## tetragonal Ba1 Bi2 Mg2 in #139, neutral Vac_Mg, 45 atoms per supercell, pure elements as reference
DFT (PBEsol) results
remark: doubtful
E_f: 1.1 eV

## monoclinic Bi1 Li3 O4 in #13, neutral Vac_O (5-fold site), 32 atoms per supercell, pure elements as reference
DFT (PBEsol) results
E_f: 2.3 eV

## tetragonal Ag3 Ba1 In4 in #123, neutral Vac_In, 32 atoms per supercell, pure elements as reference
r2SCAN+SOC results
remark: doubtful: it includes the strain energy of another functional's geometry
E_f: 1.2 eV

## rhombohedral C3 Hf2 Ta2 in #160, neutral Vac_Ta (3-fold site), 28 atoms per supercell, pure elements as reference
PET-OMat-S (machine-learned potential) results
E_f: 3.9 eV

## hexagonal Cr1 Mo2 N4 W1 in #187, neutral Vac_W, 32 atoms per supercell, pure elements as reference
DFT (PBEsol) results
E_f: 1.2 eV

## Ta3TiC3Si in Cm, neutral C vacancy (next to 3 Ta and 2 Ti), 24-atom cell, from the pure elements
DFT (PBEsol) results
E_f: 1.4 eV

## tetragonal Ga4 Pt1 Sr2 Zn3 in #115, neutral Vac_Sr, 30 atoms per supercell, pure elements as reference
r2SCAN+SOC results
E_f: 3.4 eV

## Ga1 In2 Se2 Te1, neutral Vac_Ga (next to 1 In, 2 Se and 1 Te) in a sheet, 36 atoms per supercell, pure elements as reference
MACE-MPA-0 (machine-learned potential) results
E_f: 1.7 eV

## InGa5Al2P8 in Pm, neutral In-on-Ga antisite (site 4 of 5), 32-atom cell, from the pure elements
DFT (PBEsol) results
E_f: 0.6 eV

## CoFe in P4mm, neutral B interstitial, 32-atom cell, Co-rich
MACE-MPA-0 (machine-learned potential) results
E_f: 1.2 eV

## monoclinic Hf3 N8 Si3 in #5, neutral Vac_Si (site 2 of 2), 28 atoms per supercell, pure elements as reference
DFT (PBEsol) results
remark: doubtful: the cell isn't fully relaxed
E_f: 8.1 eV

## monoclinic Pb7 S4 Se3 in #8, neutral Vac_Pb (site 6 of 7), 42 atoms per supercell, pure elements as reference
HSE06 hybrid DFT results
remark: doubtful: it includes the strain energy of another functional's geometry
E_f: 2.6 eV

## tetragonal In4 Pd2 Rh1 in #139, neutral Rh_In, 28 atoms per supercell, pure elements as reference
vdW-DF-C09 results
remark: doubtful: it includes the strain energy of another functional's geometry
E_f: 0.7 eV

## tetragonal Al1 N4 Sc1 Y2 in #82, neutral Sc_Al, 40 atoms per supercell, pure elements as reference
PET-OMat-S (machine-learned potential) results
E_f: -1.0 eV

## Cs3PdH5 in P4/mbm, neutral H vacancy (1-fold site), 36-atom cell, from the pure elements
mBEEF results
remark: doubtful: it includes the strain energy of another functional's geometry
E_f: 1.2 eV

## monoclinic Pb3 S3 Se1 Sn1 in #8, neutral Pb_Sn (next to 6 S), 48 atoms per supercell, pure elements as reference
optB88-vdW results
E_f: -0.3 eV

## hexagonal Ge1 Ir1 Ti1 in #190, neutral Vac_Ir (10-fold site), 36 atoms per supercell, pure elements as reference
PET-MAD-S 1.6 (machine-learned potential) results
E_f: 2.7 eV

## rhombohedral La3 Mo1 O6 in #148, neutral Vac_Mo (site 1 of 2), 40 atoms per supercell, pure elements as reference
r2SCAN meta-GGA results
remark: not the ground state; doubtful: two programs disagree under PBEsol
E_f: 0.4 eV

## Zr2MoAu in P4/mmm, neutral Mo vacancy, 32-atom cell, from the pure elements
DFT (PBEsol) results
E_f: 1.5 eV

## In5GaP6 in P3m1, neutral In vacancy (site 3 of 5), 36-atom cell, from the pure elements
PET-OMat-S+D3(BJ) (machine-learned potential) results
E_f: 4.1 eV

## tetragonal As1 Sc1 Se1 in #139, neutral Vac_As, 30 atoms per supercell, pure elements as reference
DFT-LDA results
remark: doubtful: it includes the strain energy of another functional's geometry
E_f: 1.0 eV

## CsNaPtAs2 in C2/c, neutral As vacancy, 30-atom cell, from the pure elements
HSE06 hybrid DFT results
remark: doubtful: it includes the strain energy of another functional's geometry
E_f: 2.0 eV

## trigonal Al5 As3 In1 Sb3 in #156, neutral Al_Sb (site 1 of 3), 36 atoms per supercell, pure elements as reference
GAM results
E_f: 3.2 eV

## rhombohedral Cd1 Mg2 O7 Zn4 in #160, neutral Vac_Zn (site 3 of 4), 42 atoms per supercell, pure elements as reference
rMS-RPBEl results
remark: doubtful: it includes the strain energy of another functional's geometry
E_f: 5.1 eV